First-principles data

When CsRbPb$_{2}$Cl$_{6}$ (Pmn2$_{1}$) is calculated with DFT (r2SCAN), the m$_{e}$* is 0.85 m₀.

When CdHgZn$_{3}$Te$_{5}$ (Imm2) is calculated with DFT (r2SCAN), the m$_{e}$* is 0.08 m₀.

We ran hybrid DFT (HSE06) on SnHgS2 (P3m1) (remark: doubtful: it relaxed to a cell whose proportions differ from the given one's by over 8%) and found that its m$_{e}$* is 0.57 m₀.

We ran HLE17 on PbZn4Se5 (Imm2) and found that its m$_{e}$* is 0.88 m₀.

When SrBe$_{2}$P$_{2}$ (P$\bar{3}$m1) is calculated with DFT (r2SCAN), the m$_{e}$* is 0.41 m₀.

When Mg3Ge2CN6 (C2/m) is calculated with DFT (r2SCAN), the m$_{e}$* is 0.48 m₀.

We ran HISS on KRb₂Cu₃As₂ (R-3m, no. 166) and found that its m$_{e}$* is 0.46 m₀.

When Cd$_{2}$Si$_{2}$P$_{3}$Bi (C2) is calculated with DFT (r2SCAN), the m$_{e}$* is 0.17 m₀.

When Ga$_{2}$Al$_{2}$N$_{3}$P (Cmm2) is calculated with DFT (r2SCAN), the m$_{e}$* is 0.25 m₀.

When FrLaO$_{2}$ (P6$_{3}$/mmc) is calculated with hybrid DFT (HSE06), the m$_{e}$* is 0.46 m₀.

We ran r2SCAN+D3(BJ) on KRbLi$_{2}$Cd$_{2}$O$_{4}$ (Cm) and found that its m$_{e}$* is 0.33 m₀.

We ran r2SCAN+rVV10 on B2Al2P3As (P3m1) and found that its m$_{e}$* is 0.28 m₀.

We ran TASK on K$_{2}$Na$_{2}$SeTe (P4mm) and found that its m$_{e}$* is 0.34 m₀.

We ran r2SCAN+D3(BJ)+SOC on HgMg$_{2}$SSe$_{2}$ (P3m1) and found that its m$_{e}$* is 0.14 m₀.

We ran DFT-LDA on Rb$_{2}$CdZnP$_{2}$ (P$\bar{6}$m2) (remark: doubtful: the gap is so narrow that the bands may be inverted) and found that its m$_{e}$* is 0.07 m₀.

We ran DFT (r2SCAN) on LiNbTe$_{2}$ (P6$_{3}$/mmc) and found that its m$_{e}$* is 0.52 m₀.